w-aluminium nitride, aluminum-site germanium neighboring nitrogen-site sulfur (Ge_{Al}–S_{N}), charge +1, spin 1/2, about Cs symmetry, nucleus: Al with 4 N at 1.88 to 1.92 Å, 2.67 Å from the atom with the most spin, mean of 2 alike
functional: HSE06
remark: this charge is never the stable one; the isotropic part lacks core polarization
²⁷Al isotropic hyperfine coupling constant: -13.0 MHz
axial part b of the aluminum-27 hyperfine interaction (A∥ = A_iso + 2b): 2.98 MHz

one Cl atom on free-standing graphene with a divacancy whose 4 rim atoms are replaced by O
functional: transition-state theory on HSE06-D3(BJ) on r2SCAN+rVV10 geometries
remark: not checked against measurements; bonds of the sheet break open; the atom probably desorbs more easily than it passes; rough, by a factor of ten or more; no tunnelling
decimal logarithm of the 25 °C crossing rate in s⁻¹ over the through-sheet barrier from the as-landed state: -33.4
decimal logarithm of the 400 °C crossing rate in s⁻¹ over the through-sheet barrier from the as-landed state: -8.1

hexagonal boron nitride, boron-site silicon neighboring the boron vacancy (Si_{B}–V_{B}), at the measured lattice, charge -3, spin 1/2, about C1 symmetry, nucleus: N with 2 B at 1.38 to 1.39 Å, 2.56 Å from the atom with the most spin
functional: PBEsol on HSE06 geometries
¹⁴N isotropic hyperfine coupling constant: 6.76 MHz
axial part b of the ¹⁴N hyperfine interaction (A∥ = a_iso + 2b): 0.98 MHz
quadrupolar coupling constant CQ for nitrogen-14: -2.07 MHz
Voronoi spin population of the atom: 0.023 electrons

gas-phase protolysis Rh(EtCp)(cod) + N2H4 → Rh(NH2NH)(cod) + EtCpH, EtCpH: 1-ethylcyclopentadiene, cod: 1,5-cyclooctadiene
functional: ωB97M-V//ωB97X-D3(BJ)
remark: this method missed its lab check on activation energies; the saddle lies below the separated products
298 K activation enthalpy for the singlet channel measured from the separated-reactant asymptote: 133.3 kJ/mol

ZrO2(-111) (monoclinic, hydroxylated, bridging OH at 4.5 nm⁻²), C atom (bonded to 3 H and Al; C-Al 1.97 Å) of intact adsorbed AlMe2Cl, θ = 0.75 nm⁻²
functional: r2SCAN ΔSCF on r2SCAN+rVV10 geometries
remark: its lab check passed, but had no case like this; partly dissociated, with a bond stretched by over 18%; a bond of the surface opens
C 1s core ionization energy (relative to the vacuum level of the surface with no adsorbate, calibrated using one experimental peak): 287.80 eV

alpha-cristobalite SiO2 (101) surface carrying 4.9 × 10¹⁴ single silanols/cm², band of the bend of CH bonded to two C and Ir (mixed with the Si-O stretch of OH bonded to Si; the 3rd highest in wavenumber of 5 such; one mode per cell) at the reacting site after the step O-H* + Ir(MeCp)(chd) → O-Ir(chd)* + MeCpH (chd = 1,3-cyclohexadiene), cell area 1.6 nm²
functional: rev-vdW-DF2
remark: not checked against measurements; the product may have lower forms
IR intensity per cell with the field normal to the surface: 16 km/mol

wurtzite GaN (P63mc), Mn on Ga's site next to interstitial Be, charge +2, spin 2, about Cs symmetry, nucleus: Ga with 4 N at 1.94 to 1.98 Å, 3.15 Å from the atom with the most spin, mean of 2 alike
functional: HSE06
CQ(⁶⁹Ga): 8.58 MHz
asymmetry of the EFG tensor: 0.56
Voronoi spin population of the atom: 0.002 electrons
Ns↑ − Ns↓ in the atom's PAW sphere: 0.002 electrons

the first transition state in the aqueous cleavage of the Mo-O bond of MoO2(OH)-OMoO2OH (a cluster model of MoO3) by H2O2 (keeping its O-O bond), 3 further explicit waters, etchant at 1 mol/L, a path on which the metal first binds the new group; at this point: Mo-O forms
functional: B3LYP-D4/C-PCM
length of the Mo–O bond to the leaving group: 1.881 Å
modulus of the imaginary frequency ωi: 74 1/cm
d(Mo–O) of the forming bond: 3.009 Å
angle between the forming bond and the leaving-group bond: 70 degrees

CH3CH(CH3)OH on Ru(0001) with 1.3 DMBD nm⁻² preadsorbed, 1.59 nm² cell, dmbd: 2,3-dimethylbutadiene
functional: optB88-vdW//rev-vdW-DF2
remark: the same calculation in rev-vdW-DF2 missed its lab check on clean surfaces
adsorption energy (negative values indicate binding): -0.83 eV

CH3OH(ads) → CH3O(ads) + H(ads) on MeCp-covered Rh(211) (1.7 MeCp/nm²), surface cell area 1.78 nm²
functional: harmonic transition-state theory on r2SCAN+rVV10//rev-vdW-DF2
remark: the same calculation in rev-vdW-DF2 missed its lab check on clean surfaces' barriers; the layer has a lower arrangement that the search missed; the slab's lower magnetic state isn't used
log10 of the forward rate constant in s⁻¹ at 200 °C: 8.6
log10 of the forward rate constant in s⁻¹ at 300 °C: 9.3
log10 of the forward rate constant in s⁻¹ at 400 °C: 9.9
log10 of the reverse rate constant in s⁻¹ at 300 °C, per site at unit coverages: 3.7

α-phase Ga2O3 (space group R-3c) with 3.12% of the Ga atoms replaced by Ti (1.3×10²¹ cm⁻³), neutral-dopant supercell, cell held at the pristine r2SCAN lattice, point symmetry 1 at the site, spin-orbit coupling omitted
functional: r²SCAN
remark: not checked against measurements; another form is close in energy, and other methods may prefer it; dopant states pin the Fermi level, so the carrier count is an estimate
average energy of the lowest minority-spin Ti d-like level in the conduction band referenced to the VBM: 5.22 eV
lower edge of the lowest minority-spin Ti d band in the conduction band relative to the VBM: 5.11 eV
E_top(lowest minority-spin Ti d, CB) − E_VBM: 5.33 eV
filling of the lowest minority-spin titanium d level in the conduction band: 0.0 %
Ti site-projected fraction of the lowest minority-channel Ti d-like CB state: 78 %

InGaZnO4 (amorphous, quench rate = 270 K/ps), O atom (bonded to 3 In and 1 Zn; 3.14 Å from the defect) at an O vacancy with one H 3.0 Å away (charge -1; as H on metal; the missing O was bonded to 1 In, 1 Ga and 1 Zn; the metals nearest to the vacant site are Zn at 1.6 Å, In at 2.0 Å, Ga at 2.5 Å, Zn at 3.1 Å and Zn at 3.5 Å)
functional: HSE06 on r2SCAN geometries
remark: such values missed their lab check; a learned potential made the glass; it may ionize in a larger cell; metals trap two of the electrons, and in HSE06 such forms are almost never as stable as charge +1; includes a lasting rearrangement of the glass
C_Q (e²qQ/h) of ¹⁷O: 1.36 MHz

the aqueous cleavage of the Si-O bond of Si(OH)2F-OSi(OH)3 (a cluster model of SiO2) by water, 1 further explicit water, in pure water, associative path
functional: PBE0-D3(BJ)/SMD//B3LYP-D4
remark: this method missed its lab check
largest free energy barrier at 25 °C measured from the reactants or any preceding minimum: 75.9 kJ/mol
log10 k (Eyring, per bond, k in s⁻¹, 25 °C, pure water): -0.5

reaction Co(iPr-amd)2* → Co(iPr-amd)* + iPr-amd* on Si-terminated CoSi2(111) precovered with 6.1 H per nm², 1.49 nm² cell, iPr-amd: N,N'-diisopropylacetamidinate
functional: harmonic transition-state theory on rev-vdW-DF2
remark: this method missed its lab check on clean surfaces' barriers; the barrier may be far too high, as the path may not begin at the reactant's lowest pose; a lower path may have been missed; may be too fast, as any rise to the separated fragments isn't counted
log10 of the forward rate constant in s⁻¹ at 200 °C: 5.1
log10 of the forward rate constant in s⁻¹ at 300 °C: 6.3
log10 of the forward rate constant in s⁻¹ at 400 °C: 7.1

O vacancy near the interface of HfO2/SiO2 on the Si(110) substrate, 0.3 Å into the amorphous SiO2 from interface 2, the first interface of SiO2 with HfO2, at a site bonded to 1 Hf + 1 Si, Fermi level at the VBM of Si, against O2 molecules
functional: r²SCAN
remark: one site in one model; includes a wider rearrangement of the stack; not checked against measurements
E_f (q = +1): 5.50 eV

first transition state for Si-N bond cleavage in the silicon nitride cluster model SiF3-N(SiH3)2 by H3PO4 in water, 6 further explicit waters, etchant at 1 mol/L, associative path; at this point: Si-O forms and H transfer
functional: ωB97M-V/SMD//B3LYP-D4
Wiberg bond order (WBO) of the silicon–nitrogen bond to the leaving group: 0.81
intrinsic atomic orbital (IAO) charge on the Si center: 2.02 e
leaving N atom charge (IAO): -1.34 e
bond order (Wiberg) of the nascent Si–O bond: 0.15

(2×1)-reconstructed Si(100) surface with each dimer capped by one NH2 and one H and all NH2 on the same side of the row, gain peak (mostly the symmetric N-H stretch of NH2 bonded to Si) in the infrared difference spectrum (after less before, reacting groups only, field normal to the surface, 20 cm-1 line width) of the step N-H* + SiMe3(NMe2) → N-SiMe3* + HNMe2, cell area 1.2 nm²
functional: r2SCAN+rVV10
remark: not checked against measurements; the product may have lower forms
IR intensity gain per cell, expressed as a single line of equal peak height: 1.2 km/mol

reaction SiH3N(CH3)2* → N(CH3)2* + SiH3* on Si-terminated tetragonal WSi2(112) precovered with 4.0 N(CH3)2 per nm², surface cell area 1.24 nm²
functional: RPBE//rev-vdW-DF2
remark: only an estimate, as no saddle converged; it binds differently on the clean surface
change in transition-state energy from the clean surface, with both energies relative to the gas: 3.11 eV

cubic gallium monophosphide, phosphorus-site oxygen neighboring gallium-site zinc (O_{P}–Zn_{Ga}), charge -1, spin 1/2, about Cs symmetry, nucleus: Ga with 4 P at 2.35 to 2.37 Å, 3.92 Å from the atom with the most spin, mean of 2 alike
functional: PBEsol on HSE06 geometries
remark: this charge is never the stable one; the isotropic part lacks core polarization
gallium-69 contact hyperfine constant: 143 MHz
anisotropic part (A∥ − a_iso)/2 of the ⁶⁹Ga hyperfine interaction: 4.74 MHz

Si-O bond breaking by acid hydrolysis (H3O⁺, aqueous) in the Si(CH3)2(OH)-OH cluster model of a low-dielectric-constant organosilicate, plus 3 explicit H2O, etchant conc. 1 M, proceeding associatively
functional: r2SCAN-D4/SMD//B3LYP-D4
remark: this method missed its lab check; probably too high, as the hydronium must stay beside the bond
G_rel of the reactant complex (RC) at 25 °C, with the infinitely separated reactants set to zero: 22.8 kJ/mol
relative Gibbs energy of the intermediate adduct (25 °C, separated reactants taken as zero): 75.0 kJ/mol
ΔG(separated reactants → product complex) at 25 °C: 22.0 kJ/mol

Ir at the Cu(111)/TiN(111) coincidence interface with N-terminated TiN, area per solute 0.66 nm², supercell with 4:3 surface cells, rotation angle 30°, in-plane strains in TiN of -2.4% and -2.4%
functional: RPBE
remark: the same calculation in r2SCAN missed its lab check; an idealized interface, with no sites tried inside the TiN
Rice-Wang change in work of separation per solute atom, solute on the TiN fracture surface (negative if embrittling): 1.77 eV

HfS2-supported PtSSe layer (Se-Pt-S upward) in AbC BaC registry, registry given bottom first, anions in caps, strained to a shared lattice constant a
functional: optB86b-vdW
remark: not checked against measurements
change in electrostatic potential from the bottom vacuum to the top vacuum: -818.9 mV
interlayer shear mode frequency in the rigid-layer approximation: 11.3 1/cm
ω_LBM (rigid layers): 27.0 1/cm

gaseous W(C2Me2)(CO)5, name: (2-butyne)pentacarbonyltungsten
functional: G0W0@ωB97X-D3(BJ)//ωB97X-D3(BJ)
remark: not checked against measurements
BE of occupied level 7 (levels counted from the highest, degeneracies grouped): 14.8 eV
BE of occupied level 8 (levels counted from the highest, degeneracies grouped): 14.9 eV
BE of occupied level 9 (levels counted from the highest, degeneracies grouped): 15.1 eV
BE of occupied level 10 (levels counted from the highest, degeneracies grouped): 15.1 eV
BE of occupied level 11 (levels counted from the highest, degeneracies grouped): 15.5 eV
BE of occupied level 12 (levels counted from the highest, degeneracies grouped): 15.8 eV

gas-phase dissociative electron attachment e⁻ + YPhCl2 → YPhCl + Cl⁻
functional: r2SCAN-D4//ωB97X-D3(BJ)
remark: not checked against measurements
0 K thermochemical threshold energy: 1.78 eV